DFT results

crystal  space group  case  functional  remark  result
Li interstitial defect in hydrogenated a-C with 36 at.% H  -  averaged over the lowest-energy site in each cell  r²SCAN+rVV10 on r²SCAN geometries  not checked against measurements; the glass is a bond-switching model; charge or spin leaves the guest in some cells  (+1/0) thermodynamic transition level above the valence band edge 1.06 eV
ferroelectric LiNbO₃  R3c, #161  H interstitial defect  r²SCAN with HSE06 band edges + a polaron self-interaction correction  a lower state may be missing; a charge may not be stable; the host's gap is unsure; not checked against measurements  (+1/0) thermodynamic transition level above the valence band edge 4.32 eV; (+1/0) thermodynamic transition level below the conduction band edge 0.71 eV